First-principles data

Compound & Space group & Case & Functional & Remark & Result \\
\hline
TiNb₅C₆ & C2/m, no. 12 & - & PBEsol & - & volume 10.8 Å³/atom \\
Fe₅GeB₂ & I4/mcm, no. 140 & - & r2SCAN & - & formation energy -0.16 eV/atom \\
ZrTi₃C₂ & P3̄m1, no. 164 & - & r2SCAN & - & density 4.99 g/cm³; energy above competing phases 78 meV/atom; cohesive energy 6.50 eV/atom; states at Fermi level 0.55 per eV per atom \\
Ni₈ZnSi₂ & Immm, no. 71 & (112) surface, spin-unpolarized & r2SCAN & - & work function 4.80 eV \\
Li₁₂Ag₆In & R3̄, no. 148 & (0001) surface & RPBE & on (0001), with the saddle 0.30 eV below the gas & barrier to splitting gaseous H2O in RPBE 0.00 eV \\
Cu₃PSe₄ & P4̄3m, no. 215 & - & r2SCAN & - & formation energy -0.17 eV/atom \\
CsTaSBr₄ & C2, no. 5 & - & HSE06+D3 & - & calculated least direct gap 3.21 eV; calculated band gap with spin-orbit coupling 2.97 eV; density 5.07 g/cm³; energy above competing phases 44 meV/atom \\
AuGa₁₅Bi₈P₈ & C2, no. 5 & - & r2SCAN+rVV10 & - & density 6.56 g/cm³; energy above competing phases 113 meV/atom; cohesive energy 3.23 eV/atom; states at Fermi level 0.18 per eV per atom \\
Cu₄TiS₄ & I4̄2m, no. 121 & - & r2SCAN+rVV10 & - & volume 16.9 Å³/atom \\
Fe8Al & I4/mmm & - & r2SCAN & - & largest atomic moment 2.77 μB; magnetisation 2.24 T; size of the spin polarisation at Fermi level 47 %; lead of parallel spins over the best other order 220 meV per magnetic atom \\
AuBe5-type ZrNi₅ & - & - & r2SCAN & - & root-mean-square Fermi velocity 2.14 10⁵ m/s; plasma frequency along a 2.67 eV; plasma frequency along b 2.67 eV; plasma frequency along c 2.67 eV \\
Sc3SnO & Pm-3m & - & r2SCAN+rVV10 & - & volume 17.3 Å³/atom \\